Simulation summary

| Compound | Space group | System | Functional | Remark | Result |
|---|---|---|---|---|---|
| CoPt4Ni | P4/mmm | (110) surface, 7.7 Å film | DFT-HSE06 | - | calculated bandgap energy 0.00 eV |
| Cd₄ZnSe₂Te₃ | Imm2 | neutral Cd-site vacancy (site 3 of 4), 30-atom supercell, referenced to the pure elements | DFT-r2SCAN | - | formation energy E_f 2.87 eV |
| Rb₂Te₅ (rubidium telluride) | C2/m | neutral interstitial Rb, supercell size: 28 atoms | DFT-HSE06 | - | calculated gap between the highest occupied and lowest unoccupied levels 0.000 eV |
| Ca3Pt2Ni7 | R-3m | neutral Ni-on-Pt antisite, 36-atom cell | DFT (LDA) | - | electronic density of states near the Fermi level (within about 0.4 eV) 1.115 states/eV per atom; electron spin polarization in an energy window around E_F -4.09 %; largest atomic spin magnetic moment 0.122 μ_B |
| Ge₃Sb₂Se₃Te₃ | P1 | neutral Te-site vacancy (next to 6 Sb), supercell size: 33 atoms | rVV10 | doubtful: the average over energy may be far from the value at the Fermi level itself, and can even change the other way | electronic density of states near the Fermi level (within about 0.4 eV) 0.226 states/eV per atom |
| La2Pt4Al3Sn | P-4m2 | neutral La-on-Al antisite (4-fold site), 30-atom cell, from the pure elements | DFT-PBEsol | - | formation energy E_f 0.84 eV |
| intermetallic PtAuMgAg | P2/m | - | DFT-PBEsol | - | alloy formation enthalpy from the R3̄m parent compounds PtAuAg₂ and PtAuMg₂ -71.97 meV per atom |
| Li4H16AsP3C4O12 | P1 | - | r²SCAN+rVV10 | - | heat of formation -1.27 eV atom⁻¹ |
| ordered Ge₀.₆₈₇₅Si₀.₃₁₂₅ | Cm | Sb atom occupying a Ge lattice site (site 8 of 11), sublattice concentration 1/33 | DFT-r2SCAN | doubtful | calculated width of the largest electronic gap close to E_F 0.540 eV |
| MnBiS2Cl | Pnma | - | PBEsol+DMFT | not the ground state | maximum long-time d-shell magnetic moment in the paramagnetic phase 4.832 μ_B; maximum equal-time d-shell moment 4.849 μ_B |
| Sc₇Rh₂Se₂ (scandium rhodium selenide) | - | (010)-oriented slab, thickness ≈ 14 Å, indices referred to the ordered cell | optB88-vdW | - | work function φ 4.08 eV |
| Ge4Si3 | Cm | Al substituting for Ge (site 6 of 8), 1 in 24 | DFT (LDA) | doubtful: it includes the strain energy of another functional's geometry | substitution energy E_sub 0.32 eV |